{"formula": "a-In–Ga–Zn–O with cation ratio In:Ga:Zn = 1:3:6", "case": "O atom (bonded to 1 In, 1 Ga and 2 Zn; 3.87 Å from the defect) at interstitial H (charge -1; as a hydroxyl; nearest metals Ga at 2.5 Å, Zn at 2.7 Å, Ga at 2.8 Å, Zn at 2.9 Å and In at 2.9 Å)", "xc": "HSE06 on r²SCAN geometries", "remark": "such values missed their lab check; a learned potential made the glass; metals trap two of the electrons, and in HSE06 such forms are almost never as stable as charge +1; includes a lasting rearrangement of the glass", "¹⁷O quadrupolar coupling constant C_Q [MHz]": -2.48}
{"formula": "amorphous indium-gallium oxide (1:2 In:Ga)", "case": "O atom (bonded to 1 In and 2 Ga; to 1 In and 3 Ga without the defect; 2.28 Å from the defect) at an O vacancy (charge +2; the missing O was bonded to 3 In and 1 Ga; nearest metals Ga at 2.3 Å, In at 2.3 Å, In at 2.4 Å, In at 2.7 Å and Ga at 2.9 Å)", "xc": "LAK on r²SCAN geometries", "remark": "such values missed their lab check; a learned potential made the glass", "¹⁷O quadrupolar coupling constant C_Q [MHz]": 6.16}
{"formula": "amorphous In-Ga-Zn oxide (In:Ga:Zn = 2:3:1)", "case": "O atom (bonded to 2 Ga and 1 Zn; 3.61 Å from the defect) at an O vacancy holding two H (charge +2; as one H on metal and a hydroxyl; the missing O was bonded to 2 In and 2 Ga; nearest metals Ga at 1.9 Å, Ga at 2.4 Å, In at 2.5 Å, In at 3.0 Å and In at 3.4 Å)", "xc": "LAK on r²SCAN geometries", "remark": "such values missed their lab check; a learned potential made the glass", "¹⁷O quadrupolar coupling constant C_Q [MHz]": 4.22}
{"formula": "a-InGaZnO4 (cooling rate 3 K/ps)", "case": "O atom (bonded to 1 In and 3 Zn; 3.63 Å from the defect) at an O vacancy (charge +2; the missing O was bonded to 1 Ga and 2 Zn; nearest metals Zn at 2.2 Å, Ga at 2.7 Å, Zn at 2.8 Å, Zn at 3.0 Å and Ga at 3.5 Å)", "xc": "r²SCAN", "remark": "such values missed their lab check; a learned potential made the glass; includes a lasting rearrangement of the glass", "¹⁷O quadrupolar coupling constant C_Q [MHz]": 2.36, "EFG tensor asymmetry": 0.80}